{"formula": "RhAl8", "sg": "I4/mmm, #139", "case": "(110)-oriented surface, t_film = 11.9 Å", "xc": "hybrid DFT (HSE06)", "work function [eV]": 4.66}